First-principles data

Al4PSbAs2 (space group Cm, no. 8) by GGA-PBE => crystallographic density Dx 3.497 g/cm3, mean nearest-neighbour (NN) spacing 2.458 Å, a 13.60 Å, cell parameter along the b axis 4.101 Å, unit cell dimension c 7.101 Å, β (conventional cell) 100.0 deg
In2GaAl3N6 (space group P3m1, no. 156), substitutional silicon impurity at the nitrogen site (site 6 of 6), site fraction 1/18 by r²SCANh => theoretical width of the largest electronic gap close to EF 0.864 eV, theoretical E_gap (HOMO-LUMO) 0.000 eV, total spin magnetic moment of the cell 1 Bohr magnetons, maximum spin magnetic moment on a single atom 0.233 Bohr magnetons
MnFeCo2 (0 1 0) (space group Imm2, no. 44), film 6.0 angstroms in thickness by MEAM (force field) => γ_surf 2.0 J/m^2
TiO2-II (space group Pbcn), (010) surface, 11.2 Å film by r²SCAN => electron affinity 4.4 eV; vs experiment: TiO2 (rutile, P42/mnm): electron affinity 3.9 eV (approximate)